Computed values

Compound & Case & Theory & Remark & Si 2p3/2 XPS peak position on a binding-energy scale zeroed at the adsorbate-free surface's vacuum level and calibrated with one measured line [eV] & Si 2p3/2 binding energy shift relative to the substrate peak [eV] & ΔBE_initial(Si 2p3/2) vs. substrate peak [eV] & Final-state (screening) contribution to the Si 2p3/2 binding energy shift from the substrate line [eV] \\
\hline
(101) surface of α-cristobalite SiO$_2$ bearing 2.4 trimethylsiloxy and 2.4 OH groups per square nanometer & surface Si atom (bonded to O and 2 C, and to Cl of the adsorbate; 1.4 Å below the adsorbate-free surface's top heavy atom) beside reacted BCl3 (split into CH3BCl2 (with CH3 from the slab, with no bond to the surface) and Cl (on Si)), surface coverage 0.61 nm⁻² & r²SCAN ΔSCF on r²SCAN+rVV10 geometries & its lab check passed, but had no case like this; one of several forms of this termination; other products may be lower & 106.68 & -1.16 & -0.82 & -0.34 \\
(2×1)-reconstructed Si(100) surface with each dimer atom capped by one H & Si atom (in H2ISi; bonded to 2 H and I, and to Si of the surface) of the adsorbed product of the step Si-H* + SiH2I2 → Si-SiH2I* + HI, surface coverage 0.85 nm⁻² & r²SCAN ΔSCF on r²SCAN+rVV10 geometries & its lab check passed, but had no case like this; the product may have lower forms & 105.37 & 1.52 & 0.64 & 0.88 \\